{"compound": "Si2H6 adsorbed on Si-terminated tetragonal MoSi2(112) precovered with 19.4 Mo per nm²", "system": "1.24 nm² cell", "method": "optB88-vdW//rev-vdW-DF2", "remark": "the same calculation in rev-vdW-DF2 missed its lab check on clean surfaces; the surface itself rearranges; the layer rearranges into a lower form than its reference; an adsorbed state may be short-lived; it may split as it lands", "adsorption energy (negative if bound) [eV]": -3.19}
{"compound": "gas-phase reaction BiH2(OMe) → BiH3 + HCHO", "method": "transition-state theory on PBE0-D3(BJ)", "remark": "not checked against measurements", "log10 of the high-pressure rate constant in s⁻¹ (200 °C)": -9.6, "log10 of the high-pressure rate constant in s⁻¹ (300 °C)": -5.6, "log10 of the high-pressure rate constant in s⁻¹ (400 °C)": -2.8}
{"compound": "isolated neutral Cs–Au atom pair", "system": "minimum-energy electronic state among those found", "method": "scalar-relativistic r2SCAN", "energy of the next electron configuration found above the lowest (0.4 Å apart) [eV]": 0.71, "energy of the next electron configuration found above the lowest (0.45 Å apart) [eV]": 0.62, "energy of the next electron configuration found above the lowest (0.5 Å apart) [eV]": 0.01, "energy of the next electron configuration found above the lowest (0.7 Å apart) [eV]": 0.11, "energy of the next electron configuration found above the lowest (0.8 Å apart) [eV]": 0.35, "energy of the next electron configuration found above the lowest (0.9 Å apart) [eV]": 0.71}
{"compound": "non-crystalline In–Ga–Zn oxide with [In]:[Ga]:[Zn] = 5:1:6", "system": "O atom (bonded to 1 In, 1 Ga and 2 Zn; 2.89 Å from the defect) at an O vacancy (charge 0; the missing O was bonded to 1 In, 1 Ga and 2 Zn; nearest metals Ga at 1.5 Å, In at 2.0 Å, Zn at 2.1 Å, Zn at 2.8 Å and Zn at 2.9 Å)", "method": "DFT (r2SCAN)", "remark": "such values missed their lab check; a learned potential made the glass", "quadrupole coupling C_Q of ¹⁷O [MHz]": 4.17, "field-gradient asymmetry η": 0.81}
{"compound": "wurtzite GaN with Lu on 8.33% of the cation sites", "system": "(0001) film at -2% biaxial strain, one quasi-random Ga44Lu4N48 cell", "method": "DFT (LDA)", "remark": "not checked against measurements", "lattice constant a [Å]": 3.131, "lattice constant c [Å]": 5.236}
{"compound": "TiS", "space_group": "P-6m2", "system": "r2SCAN structure", "method": "HSE06 + Boltzmann transport with a constant relaxation time", "remark": "the same calculation in r2SCAN missed its lab check on Hall coefficients for a constant mean free path; a component's sign depends on the scattering that is assumed", "ordinary weak-field Hall coefficient at 295 K (negative if electron-like) (field along a) [×10⁻¹⁰ m³/C]": 135, "ordinary weak-field Hall coefficient at 295 K (negative if electron-like) (field along c) [×10⁻¹⁰ m³/C]": 89.2, "ordinary weak-field Hall coefficient at 295 K (negative if electron-like) (averaged over directions) [×10⁻¹⁰ m³/C]": 120}
{"compound": "dissociation of adsorbed CH2CHCCH into adsorbed CHCHCCH and H on Ni/Si-terminated NiSi(010) (b < a < c setting)", "method": "rev-vdW-DF2", "remark": "this method missed its lab check", "activation barrier from the adsorbed reactant [eV]": 0.99, "energy of the transition state relative to the gas-phase reactant [eV]": -2.47}
{"compound": "Cu (111), bare", "system": "reaction [C4H9S]* + Ru(tmm)(CO)3 → [C4H9S]Ru(tmm)(CO)2* + CO (Ru(tmm)(CO)3 = tricarbonyl(trimethylenemethane)ruthenium) at a full inhibitor layer of butanethiol (bound by BuSH → C4H9S* + ½ H2; 6.1 per nm²), lateral cell area: 1.48 nm²", "method": "optB88-vdW//r2SCAN+rVV10", "remark": "not checked against measurements; from a constrained structure, not a true saddle", "transition-state energy (relative to the separated reactants) [eV]": 7.15, "activation barrier (from the adsorbed state) [eV]": 7.59}
{"compound": "cation-codoped polar orthorhombic HfO2 containing La (12.5% of cation sites) and Ta (12.5% of cation sites)", "system": "cell and ions relaxed to zero stress, single Hf24La4Ta4O64 SQS cell", "method": "HSE06 on r2SCAN+rVV10 geometries", "remark": "not checked against measurements; the polar phase is strongly distorted", "calculated band gap (counting any defect levels) [eV]": 5.30}
{"compound": "gas-phase dissociative electron attachment e⁻ + C4F10 → n-C3F7⁻ + CF3", "system": "parent molecule: decafluorobutane", "method": "PBE0-D3(BJ)//ωB97X-D3(BJ)", "remark": "not checked against measurements", "thermochemical threshold energy at 0 K [eV]": 1.86}
{"compound": "acetone adsorbed on bare Mo(110)", "system": "undissociated, 0.89 molecules/nm²", "method": "r2SCAN+rVV10", "remark": "this method missed its lab check", "adsorption energy (negative if bound) [eV]": -2.15}
{"compound": "monoclinic InAl7N8", "space_group": "Cm", "system": "Mo interstitial defect, chemically ordered alloy", "method": "G₀W₀@r2SCAN + r2SCAN relaxation energies", "remark": "a lower state may be missing; less sure for a partly filled d or f shell; the host's gap may be too narrow; not converged with the cell's size; not checked against measurements", "transition level above valence band (+1/0) [eV]": 4.22}